First-principles data

| crystal | space group | system | method | result |
|---|---|---|---|---|
| FeRhCaAsP | Imm2, #44 | +2.25% shear strain between [010] and [001] | MS2 | calculated bandgap 0.00 eV |
| γ-titanium aluminide | P4/mmm, #123 | - | LDA | volume per atom 15.3 Å³/atom |